{"compound": "monoclinic (P21/c) ZrO2 with Ba on 3.12% of the cation sites and compensating vacancies on 1.56% of the O sites", "system": "stress-free, one quasi-random Zr31BaO63 cell", "method": "r2SCAN+rVV10", "average Bader charge per Ba atom [e]": 1.54, "average Bader charge per Zr atom [e]": 2.68, "average Bader charge per O atom [e]": -1.34}
{"compound": "charge-compensated Ba-doped tetragonal Hf0.5Zr0.5O2 (P42/nmc) with Ba on 3.12% of cation sites and vacancies on 1.56% of O sites", "system": "stress-free, one quasi-random Zr16Hf15BaO63 cell", "method": "r2SCAN+rVV10", "remark": "the tetragonal cell is distorted, and is tetragonal only on average", "average Bader charge per Ba atom [e]": 1.54, "average Bader charge per Hf atom [e]": 2.73, "average Bader charge per Zr atom [e]": 2.70, "average Bader charge per O atom [e]": -1.36}
{"compound": "HfO2:Ba (3.12 cat%) in the monoclinic P21/c phase with compensating V_O on 1.56% of sites", "system": "clamped to the polar phase's (111) plane at +3% biaxial strain, in its own lowest orientation, one quasi-random Hf31BaO63 cell", "method": "r2SCAN+rVV10", "average Bader charge per Ba atom [e]": 1.53, "average Bader charge per Hf atom [e]": 2.72, "average Bader charge per O atom [e]": -1.36}
{"compound": "polar orthorhombic (Pca21) ZrO2 with Ba on 3.12% of the cation sites and compensating vacancies on 1.56% of the O sites", "system": "(001) film at +1% biaxial strain, one quasi-random Zr31BaO63 cell", "method": "r2SCAN+rVV10", "average Bader charge per Ba atom [e]": 1.54, "average Bader charge per Zr atom [e]": 2.69, "average Bader charge per O atom [e]": -1.35}
{"compound": "polar orthorhombic Hf0.5Zr0.5O2 (space group 29) with cation-site Ba at 3.12% and compensating O vacancies on 1.56% of the O sublattice", "system": "(111) film at -3% biaxial strain, one quasi-random Zr16Hf15BaO63 cell", "method": "r2SCAN+rVV10", "average Bader charge per Ba atom [e]": 1.52, "average Bader charge per Hf atom [e]": 2.71, "average Bader charge per Zr atom [e]": 2.68, "average Bader charge per O atom [e]": -1.35}